{"formula": "Ba2SnTe3", "sg": "P-3m1", "xc": "r2SCAN", "r2SCAN gap without the coupling [eV]": 1.67}
{"formula": "K6NbAs3O", "sg": "P2_13", "xc": "r2SCAN", "r2SCAN gap without the coupling [eV]": 1.54}
{"formula": "NaZn2(HPO4)(PO4)", "sg": "P-1", "xc": "r2SCAN", "r2SCAN gap without the coupling [eV]": 4.72}
{"formula": "Li2Ta2O3F6", "sg": "P3_121", "xc": "r2SCAN", "r2SCAN gap without the coupling [eV]": 4.43}